First-principles data

## tetragonal barium titanium oxide (P4mm), p-type transport
r2SCAN+SOC results
Seebeck coefficient S at T = 300 K and doping concentration 1e+18 cm⁻³: 644 uV/K
Seebeck coefficient S at T = 300 K and doping concentration 1e+19 cm⁻³: 446 uV/K
Seebeck coefficient S at T = 300 K and doping concentration 1e+20 cm⁻³: 251 uV/K
Seebeck coefficient S at T = 300 K and doping concentration 1e+21 cm⁻³: 78 uV/K